Calculated properties

Calculations on a neutral Co monovacancy (V_{Co}) in tetragonal HfCoAl5 (space group P4/mmm) (28-atom supercell, referenced to the pure elements) with PET-OMat-S (machine-learned potential) yield an E_form of 2.26 eV.

Calculations on a neutral Cs monovacancy (V_{Cs}) in monoclinic CsRbAgSb (space group P2_1/m) (32-atom supercell, referenced to the pure elements) with PBEsol+D3(BJ) (remark: doubtful: it includes the strain energy of another functional's geometry) yield an E_form of 2.04 eV.

With TM, we obtain for neutral H at an interstitial site (H_{i}) in tetragonal NbVCu2Ge4 (space group P4mm) (32-atom supercell, referenced to the pure elements) (remark: doubtful: it includes the strain energy of another functional's geometry) an E_form of 0.72 eV.

Calculations on a neutral Ag antisite on the In site (Ag_{In}) (5-fold site) in tetragonal Ba2AgIn3Sn4 (space group P-4m2) (30-atom supercell, referenced to the pure elements) with BEEF-vdW (remark: doubtful: it includes the strain energy of another functional's geometry) yield an E_form of -0.58 eV.

With DFT-HSE06, we obtain for a neutral Pt monovacancy (V_{Pt}) in orthorhombic TiPtPd (space group Pnma) (24-atom supercell, referenced to the pure elements) (remark: doubtful: it includes the strain energy of another functional's geometry) an E_form of 2.97 eV.

Calculations on a neutral Ti antisite on the Al site (Ti_{Al}) in hexagonal Ti2Al (space group P6_3/mmc) (aluminum-rich, 36 atoms/cell) with r2SCAN+rVV10 yield an E_form of 1.94 eV.

With DFT-PBEsol, we obtain for a neutral Te monovacancy (V_{Te}) (next to 1 Cd and 3 Zn) in tetragonal ordered Cd0.2Zn0.8Te (space group I-4) (30-atom supercell, referenced to the pure elements) an E_form of 2.79 eV.

Calculations on a neutral Fe monovacancy (V_{Fe}) in a sheet of FePd2O6 (36-atom supercell, referenced to the pure elements) with DFT (LDA) (remark: doubtful: it includes the strain energy of another functional's geometry) yield an E_form of 6.64 eV.